Computed values

With DFT-PBEsol, we obtain for interstitial Zr (Zr(i)) diffusion in α-quartz germanium dioxide (path: the lowest for long-range travel along one line, charge +2) (remark: not checked against measurements) a lowest eigenvalue of the saddle-point elastic dipole tensor relative to the orientation-averaged ground state (positive for lattice expansion) of -4.9 eV, a second-largest eigenvalue of the migration dipole tensor P_sad − ⟨P_gs⟩, ground state averaged over its orientations, positive sign for dilation of 1.0 eV and a largest principal value of the saddle-point elastic dipole tensor relative to the orientationally averaged ground-state dipole tensor (positive for lattice expansion) of 5.5 eV. Calculations on vacancy-assisted diffusion of substitutional S on O sites in rock-salt magnesium oxide (path: the lowest for long-range travel, charge +2) with DFT-PBEsol (remark: not checked against measurements) yield a lowest eigenvalue of the saddle-point elastic dipole tensor relative to the orientation-averaged ground state (positive for lattice expansion) of -2.0 eV, a second-largest eigenvalue of the migration dipole tensor P_sad − ⟨P_gs⟩, ground state averaged over its orientations, positive sign for dilation of 5.2 eV and a largest principal value of the saddle-point elastic dipole tensor relative to the orientationally averaged ground-state dipole tensor (positive for lattice expansion) of 15.8 eV.